First-principles data

Task: estimate the ωB97M-V//ωB97X-D3(BJ) result for gaseous BiH3 (name: bismuth trihydride).
Answer: change in the cation's energy on relaxing from the neutral's geometry (the cation is rearranged) -1.36 eV

Task: estimate the ωB97M-V//ωB97X-D3(BJ) result for gaseous SiMe2 (name: dimethylsilicon).
Answer: change in the cation's energy on relaxing from the neutral's geometry -0.44 eV and change in the anion's energy on relaxing from the neutral's geometry -0.12 eV

Task: estimate the ωB97M-V//ωB97X-D3(BJ) result for gaseous NiCl2(PH3) (name: dichloro(phosphine)nickel) (remark: spin-contaminated).
Answer: change in the cation's energy on relaxing from the neutral's geometry -0.62 eV

Task: estimate the ωB97M-V//ωB97X-D3(BJ) result for gaseous RhF3 (name: rhodium trifluoride) (remark: a ground state's spin is unsure).
Answer: change in the cation's energy on relaxing from the neutral's geometry -0.15 eV and change in the anion's energy on relaxing from the neutral's geometry -0.54 eV

Task: estimate the ωB97M-V//ωB97X-D3(BJ) result for gaseous InFBr (name: bromofluoroindium).
Answer: change in the cation's energy on relaxing from the neutral's geometry -1.01 eV and change in the anion's energy on relaxing from the neutral's geometry -0.52 eV

Task: estimate the ωB97M-V//ωB97X-D3(BJ) result for gaseous Ge(SiMe3)Cl3 (name: trichloro(trimethylsilyl)germane).
Answer: change in the cation's energy on relaxing from the neutral's geometry -0.76 eV

Q: What does ωB97M-V//ωB97X-D3(BJ) give for gaseous SbF (name: antimony monofluoride)?
A: The change in the cation's energy on relaxing from the neutral's geometry is -0.07 eV and the change in the anion's energy on relaxing from the neutral's geometry is -0.07 eV.

Q: What does ωB97M-V//ωB97X-D3(BJ) give for gaseous MoF2Cl3 (name: trichlorodifluoromolybdenum)?
A: The change in the cation's energy on relaxing from the neutral's geometry is -0.52 eV and the change in the anion's energy on relaxing from the neutral's geometry is -0.45 eV.

Q: What does ωB97M-V//ωB97X-D3(BJ) give for gaseous GeClI2 (name: chlorodiiodogermyl radical)?
A: The change in the cation's energy on relaxing from the neutral's geometry is -0.90 eV and the change in the anion's energy on relaxing from the neutral's geometry is -0.83 eV.

Task: estimate the ωB97M-V//ωB97X-D3(BJ) result for gaseous MnH(CO)2 (name: dicarbonylhydridomanganese) (remark: a ground state's spin is unsure).
Answer: change in the cation's energy on relaxing from the neutral's geometry -0.56 eV

Task: estimate the ωB97M-V//ωB97X-D3(BJ) result for gaseous Si(tBu)Cl3 (name: (tert-butyl)trichlorosilane).
Answer: change in the cation's energy on relaxing from the neutral's geometry -0.89 eV

Task: estimate the ωB97M-V//ωB97X-D3(BJ) result for gaseous GeMeI (name: iodo(methyl)germanium).
Answer: change in the cation's energy on relaxing from the neutral's geometry -0.30 eV and change in the anion's energy on relaxing from the neutral's geometry -0.20 eV

Task: estimate the ωB97M-V//ωB97X-D3(BJ) result for gaseous GaCl2(OMe) (name: dichloro(methoxo)gallium).
Answer: change in the cation's energy on relaxing from the neutral's geometry -0.70 eV and change in the anion's energy on relaxing from the neutral's geometry -1.41 eV

Task: estimate the ωB97M-V//ωB97X-D3(BJ) result for gaseous SiH(NHtBu) (name: (tert-butylamido)hydridosilicon).
Answer: change in the cation's energy on relaxing from the neutral's geometry -0.39 eV

Task: estimate the ωB97M-V//ωB97X-D3(BJ) result for gaseous SiMe3 (name: trimethylsilyl radical).
Answer: change in the cation's energy on relaxing from the neutral's geometry -1.04 eV and change in the anion's energy on relaxing from the neutral's geometry -0.56 eV

Q: What does ωB97M-V//ωB97X-D3(BJ) give for gaseous c-C6H12 (name: cyclohexane)?
A: The change in the cation's energy on relaxing from the neutral's geometry is -0.59 eV.

Task: estimate the ωB97M-V//ωB97X-D3(BJ) result for gaseous GeMe2F (name: fluorodimethylgermanium).
Answer: change in the cation's energy on relaxing from the neutral's geometry -1.16 eV and change in the anion's energy on relaxing from the neutral's geometry -0.68 eV

Q: What does ωB97M-V//ωB97X-D3(BJ) give for gaseous MgBr2 (name: magnesium dibromide)?
A: The change in the cation's energy on relaxing from the neutral's geometry is -0.49 eV and the change in the anion's energy on relaxing from the neutral's geometry is -0.54 eV.

Task: estimate the ωB97M-V//ωB97X-D3(BJ) result for gaseous InH2I (name: dihydridoiodoindium).
Answer: change in the cation's energy on relaxing from the neutral's geometry -0.36 eV and change in the anion's energy on relaxing from the neutral's geometry -0.65 eV

Task: estimate the ωB97M-V//ωB97X-D3(BJ) result for gaseous InMe2Et (name: ethyldimethylindium).
Answer: change in the cation's energy on relaxing from the neutral's geometry -1.05 eV

Q: What does ωB97M-V//ωB97X-D3(BJ) give for gaseous ScO(OH) (name: hydroxooxoscandium)?
A: The change in the cation's energy on relaxing from the neutral's geometry is -0.76 eV and the change in the anion's energy on relaxing from the neutral's geometry is -0.09 eV.

Q: What does ωB97M-V//ωB97X-D3(BJ) give for gaseous P(SH) (name: (sulfanyl)phosphorus) (remark: a ground state's spin is unsure)?
A: The change in the cation's energy on relaxing from the neutral's geometry is -0.15 eV and the change in the anion's energy on relaxing from the neutral's geometry is -0.07 eV.

Task: estimate the ωB97M-V//ωB97X-D3(BJ) result for gaseous CH2NMe2 (name: dimethylaminomethyl radical).
Answer: change in the cation's energy on relaxing from the neutral's geometry -0.90 eV

Task: estimate the ωB97M-V//ωB97X-D3(BJ) result for gaseous Si(NC4H8) (name: (pyrrolidino)silicon).
Answer: change in the cation's energy on relaxing from the neutral's geometry -0.11 eV

Q: What does ωB97M-V//ωB97X-D3(BJ) give for gaseous WH2Cl4 (name: tetrachlorodihydridotungsten)?
A: The change in the cation's energy on relaxing from the neutral's geometry (the cation is rearranged) is -2.64 eV and the change in the anion's energy on relaxing from the neutral's geometry is -0.39 eV.

Q: What does ωB97M-V//ωB97X-D3(BJ) give for gaseous Hf(NMe2) (name: (dimethylamido)hafnium)?
A: The change in the cation's energy on relaxing from the neutral's geometry is -0.14 eV.

Task: estimate the ωB97M-V//ωB97X-D3(BJ) result for gaseous MoH2F3 (name: trifluorodihydridomolybdenum).
Answer: change in the cation's energy on relaxing from the neutral's geometry (the cation is rearranged) -1.03 eV and change in the anion's energy on relaxing from the neutral's geometry -1.10 eV

Q: What does ωB97M-V//ωB97X-D3(BJ) give for gaseous Co(CO)2(NO)(N2) (name: dicarbonyl(dinitrogen)(nitrosyl)cobalt) (remark: spin-contaminated)?
A: The change in the cation's energy on relaxing from the neutral's geometry is -0.53 eV and the change in the anion's energy on relaxing from the neutral's geometry (the anion is in loosely held pieces) is -0.75 eV.

Task: estimate the ωB97M-V//ωB97X-D3(BJ) result for gaseous CFI2 (name: fluorodiiodomethyl radical).
Answer: change in the cation's energy on relaxing from the neutral's geometry -0.60 eV and change in the anion's energy on relaxing from the neutral's geometry -1.29 eV

Q: What does ωB97M-V//ωB97X-D3(BJ) give for gaseous Mo(PhEt)(CO) (name: carbonyl(ethylbenzene)molybdenum)?
A: The change in the cation's energy on relaxing from the neutral's geometry is -0.22 eV and the change in the anion's energy on relaxing from the neutral's geometry is -0.14 eV.

Q: What does ωB97M-V//ωB97X-D3(BJ) give for gaseous WO2Br2 (name: dibromodioxotungsten)?
A: The change in the cation's energy on relaxing from the neutral's geometry is -0.27 eV and the change in the anion's energy on relaxing from the neutral's geometry is -0.56 eV.

Task: estimate the ωB97M-V//ωB97X-D3(BJ) result for gaseous SO(OH)2 (name: sulfurous acid).
Answer: change in the cation's energy on relaxing from the neutral's geometry -0.74 eV